Computed values

* RbHgAs (#194): r²SCAN calculated Eg 0.00 eV